DFT results

Within HLE16, RbCrI3 [C2/m] (spins ferromagnetic) is found to have a largest local spin magnetic moment μ_spin of 4.126 μB.
Within WC, fluorite americium(IV) oxide is found to have a largest local spin magnetic moment μ_spin of 4.957 μB.
VSeS [Pm] was studied in HSE06+D3(BJ), where its largest local spin magnetic moment μ_spin equals 1.287 μB.
KCdCoF6 [Imma] was studied in DFT (r2SCAN), where its largest local spin magnetic moment μ_spin equals 3.210 μB.